Calculated properties

Ir2Mg3Mn (space group #227) / DFT (r2SCAN) / bulk modulus B0: 105 GPa
KS2Sm (space group #166) / r2SCAN+rVV10 / G: 30.5 GPa / Young modulus: 75.3 GPa / Poisson ratio: 0.24 / crystallographic density Dx: 3.96 g/cm³ / hydrostatic bulk modulus: 46.9 GPa / universal elastic anisotropy index: 0.55
NdCoGe (space group P4/nmm) / DFT (r2SCAN) / net moment of the non-4f electrons: 0.00 μB per formula unit
AuFe4Hf (space group #216) / DFT (r2SCAN) / ε2^inter(0.5 eV): 51 / ε2^inter(0.75 eV): 79 / ε2^inter(1 eV): 54 / ε2^inter(1.25 eV): 33 / ε2^inter(1.5 eV): 36 / ε2^inter(2 eV): 25